Computed values

When the I(Se) defect in GeAsSe [Pnna, #52] is calculated with r2SCAN+rVV10 with HSE06 band edges (remark: further charges may be stable), the (+/-) transition level above the valence band is 1.54 eV and the (+/-) transition level below the conduction band is 0.72 eV.
We ran r²SCAN on the Sc(Hf)-Ti(Hf) complex in ferroelectric orthorhombic hafnia and found that its (0/-) acceptor level above the valence band is 0.07 eV, its (-/2-) double acceptor level above the valence band is 3.51 eV and its (2-/3-) triple acceptor level above the valence band is 4.57 eV.